formula	space group	system	functional	remark	result
MgHfPd2	Fm-3m	-	SCAN+rVV10	-	density of states within about 0.2 eV of the Fermi level 0.505 states/eV per atom; mean Fermi velocity 6.713 10⁵ m/s
Ti3NiRh2	P4/mmm, tetragonal	keeping the Ti3IrRh2 lattice	HISS	-	density of states within about 0.2 eV of the Fermi level 0.702 states/eV per atom
Hf2NbVN2	Pm, monoclinic	-	rMS-RPBEl	-	density of states within about 0.2 eV of the Fermi level 0.373 states/eV per atom
ordered Mg3Ga0.5Al0.5	P4/mmm, tetragonal	-	r2SCAN+SOC	doubtful: the k-mesh, or the interpolation on it, may be too coarse	density of states within about 0.2 eV of the Fermi level 0.370 states/eV per atom